Simulation summary

According to optB88-vdW, Sb_Ge in Ge2La6Se3Si (P-1) (1 in every 6 substituted) (remark: doubtful: it includes the strain energy of another functional's geometry) has an energy of substitution of -0.87 eV.